DFT results

According to DFT-HSE06, CsO3Cl in R3m has a calculated E_g (direct) of 7.311 eV. At the DFT-PBEsol level, InGa2Al3P6 in Pmm2 shows a calculated E_g (direct) of 1.189 eV. At the DD-RSH-CAM level, Ag2PdF3Br in Amm2 shows a calculated E_g (direct) of 3.676 eV. At the r²SCAN0 level, GeSi2 in Imma (+1% strain along the [010] axis, no transverse cell relaxation) shows a calculated E_g (direct) of 2.289 eV. According to DFT-HSE06, Zn4OTe3 in P-43m (+3% equibiaxial strain in (001), other strain components zero) (remark: doubtful) has a calculated E_g (direct) of 0.415 eV. According to mTASK, GeSnO3 in R-3c has a calculated E_g (direct) of 3.268 eV. According to WC, HfZrNiS4 in Cm (remark: doubtful: the gap is so narrow that the bands may be crossed or inverted) has a calculated E_g (direct) of 0.066 eV. At the DFT-r2SCAN level, B5N4As in I-4 (on the lattice of B5N4P) shows a calculated E_g (direct) of 3.872 eV. According to DFT-HSE06, CdAlAsSe in R3m has a calculated E_g (direct) of 1.976 eV. As measured, unstrained CaO (NaCl structure, Fm-3m) has a smallest direct gap of 6.88 eV (2 K, at X). At the DFT-HSE06 level, rock-salt quicklime in Fm-3m (+2% equibiaxial strain in (110), other strain components zero) shows a calculated E_g (direct) of 5.641 eV. At the GW (G₀W₀@r²SCAN) level, NaLiCdO2 in C2/m shows a calculated E_g (direct) of 2.644 eV. According to DFT-HSE06, sodium pentasulfide (Na2S5) in C2/m has a calculated E_g (direct) of 2.240 eV and a hole eff. mass (directional harmonic avg.) of 0.521 m0. According to DFT-PBEsol, Cs2Pd3Se4 in Fmmm has a calculated E_g (direct) of 1.109 eV. According to DD-RSH-CAM, H3OBr in R3m has a calculated E_g (direct) of 7.812 eV. According to DFT-HSE06, ordered GeS0.5Se0.25Te0.25 in Cm (1.5 GPa) has a calculated E_g (direct) of 0.435 eV. At the WC level, CsAgS in P-6m2 (on the lattice of RbAgS) shows a calculated E_g (direct) of 0.660 eV.